First-principles data

r2SCAN meta-GGA run on BiAsS3 [Pnma] finished: total magnetic moment per atom = 0.00 Bohr magnetons per atom